First-principles data

We ran HSE06 ΔSCF on r²SCAN+rVV10 geometries on a surface O atom (bonded to H and Si, and to Co of the adsorbate; level with the adsorbate-free surface's top heavy atom) beside the adsorbed product of the step O-Co(C5H5)* + HCOOH → O-Co(O2CH)* + CpH (earlier: CoCp2 binds at O-H and loses Cp as CpH) on α-cristobalite SiO2(101) with 4.9 single silanols per nm² (coverage 0.61 per nm²) (remark: its lab check passed, but had no case like this; the product may have lower forms) and found that its binding energy Eb of the oxygen 1s level with respect to the vacuum level of the surface without adsorbates (calibrated to one measured line) is 539.69 eV and its O 1s binding energy shift relative to the substrate peak is 1.73 eV.
When an O atom (in CO2; bonded to C, and to Hf of the surface) of reacted CO2 (turned into CH2NO2 (with NH2 from the slab, on Hf)) on HfO2(001) (monoclinic, aminated, 3.8 bridging NH2 + 3.8 bridging OH per nm²) (adsorption density 0.95 nm⁻²) is calculated with r²SCAN ΔSCF on r²SCAN+rVV10 geometries (remark: its lab check passed, but had no case like this; the surface is metastable, as it has a lower form; other products may be lower), the binding energy Eb of the oxygen 1s level with respect to the vacuum level of the surface without adsorbates (calibrated to one measured line) is 536.44 eV, the O 1s binding energy shift relative to the substrate peak is 1.73 eV, the O 1s CLS in the initial-state approximation, relative to the substrate peak is 0.53 eV and the final-state term of ΔEB(O 1s) relative to the substrate peak is 1.20 eV.
We ran HSE06 ΔSCF on r²SCAN+rVV10 geometries on a surface O atom (bonded to 2 Al, and to Sb of the adsorbate; accepting an H bond from O; level with the adsorbate-free surface's top heavy atom) beside the adsorbed product of the step O-H* + SbCl3 → O-SbCl2* + HCl on hydroxyl-terminated α-Al2O3(0001) at a bridging OH coverage of 15.3 nm⁻² (adsorption density 0.73 nm⁻²) (remark: its lab check passed, but had no case like this; the product may have lower forms; less sure, as electrons probably drifted into a level that the hole pulls down) and found that its binding energy Eb of the oxygen 1s level with respect to the vacuum level of the surface without adsorbates (calibrated to one measured line) is 534.49 eV and its O 1s binding energy shift relative to the substrate peak is 0.33 eV.
When a surface O atom (bonded to H and Zr, and to Hf of the adsorbate; 0.9 Å above the adsorbate-free surface's top heavy atom) beside intact adsorbed HfI4 on ZrO2(-111) (monoclinic, hydroxylated, bridging OH at 4.5 nm⁻²) (adsorption density 0.75 nm⁻²) is calculated with r²SCAN ΔSCF on r²SCAN+rVV10 geometries (remark: its lab check passed, but had no case like this; a bond of the surface opens), the binding energy Eb of the oxygen 1s level with respect to the vacuum level of the surface without adsorbates (calibrated to one measured line) is 536.39 eV, the O 1s binding energy shift relative to the substrate peak is 1.73 eV, the O 1s CLS in the initial-state approximation, relative to the substrate peak is 0.85 eV and the final-state term of ΔEB(O 1s) relative to the substrate peak is 0.88 eV.
When an O atom (bonded to C; accepting 3 H bonds from O) of intact adsorbed hexafluoroacetylacetone (enol) on La2O3(0001) (hexagonal, hydroxylated, 10.0 OH/nm²) (adsorption density 0.83 nm⁻²) is calculated with r²SCAN ΔSCF on r²SCAN+rVV10 geometries (remark: its lab check passed, but had no case like this; one of several forms of this termination; the surface is metastable, as it has a lower form; a bond of the surface opens; a little less sure, as it converged slowly), the binding energy Eb of the oxygen 1s level with respect to the vacuum level of the surface without adsorbates (calibrated to one measured line) is 534.68 eV.
When an O atom (in C2H7O3Sn; bonded to H and Sn) of the adsorbed product of the step O-Sn(OMe)3* + H2O → O-Sn(OH)(OMe)2* + MeOH (earlier: Sn(OMe)4 monomer binds at O-H and loses OMe as MeOH) on hydroxylated wurtzite ZnO(0001), with 5.6 bridging OH per nm² (coverage 0.92 per nm²) is calculated with r²SCAN ΔSCF on r²SCAN+rVV10 geometries (remark: its lab check passed, but had no case like this; the slab has an unscreened polarization field; the slab's own field lowers the top's lines by roughly 0.2 eV against the substrate's; the product may have lower forms), the binding energy Eb of the oxygen 1s level with respect to the vacuum level of the surface without adsorbates (calibrated to one measured line) is 534.94 eV, the O 1s binding energy shift relative to the substrate peak is 1.66 eV and the O 1s CLS in the initial-state approximation, relative to the substrate peak is 0.20 eV.
When an O atom (bonded to Si of the surface; accepting 2 H bonds from N) of reacted O2 (split into O (on Si) and H2NO (with NH2 from the slab, with no bond to the surface)) on β-Si3N4(10-10) with 4.5 NH2 and 4.5 NH per nm² (coverage 0.76 per nm²) is calculated with r²SCAN ΔSCF on r²SCAN+rVV10 geometries (remark: its lab check passed, but had no case like this; other products may be lower; less sure, as electrons probably drifted into a level that the hole pulls down), the binding energy Eb of the oxygen 1s level with respect to the vacuum level of the surface without adsorbates (calibrated to one measured line) is 533.60 eV.
When a surface O atom (bonded to H, and to Si of the adsorbate; donating an H bond to O; 1.4 Å above the adsorbate-free surface's top heavy atom) beside reacted SiF2 (turned into F2HOSi (with OH from the slab, on Si)) on OH/H-terminated Si(100)-(2×1) (one of each per dimer, all OH on the same side of the dimer row) (adsorption density 0.85 nm⁻²) is calculated with HSE06 ΔSCF on r²SCAN+rVV10 geometries (remark: its lab check passed, but had no case like this; the surface is metastable, as it has a lower form; other products may be lower), the binding energy Eb of the oxygen 1s level with respect to the vacuum level of the surface without adsorbates (calibrated to one measured line) is 536.72 eV.
When an O atom (bonded to 3 Co of the surface) of reacted SOCl2 (split into S (on Co), O (on Co) and 2 × Cl (on Co)) on bare Co(0001) surface (adsorption density 1.19 nm⁻²) is calculated with r²SCAN ΔSCF on r²SCAN+rVV10 geometries (remark: other products may be lower), the O 1s binding energy (referenced to the Fermi level, calibrated to one measured line) is 529.20 eV.